DFT results

- SiO$_2$(101) (α-cristobalite, 4.9 single silanols/nm²), band of the bend of OH bonded to Si (the lower in wavenumber of 2 such; one mode per cell) at the reacting site before the step O-Ru(EtCp)* + N2H4 → O-Ru(NHNH2)* + EtCpH (earlier: Ru(EtCp)(dmpd) binds at O-H and loses dmpd as Hdmpd; dmpd = 2,4-dimethylpentadienyl), 1.6 nm² cell: r2SCAN+rVV10 share of the named motion in the band 69 %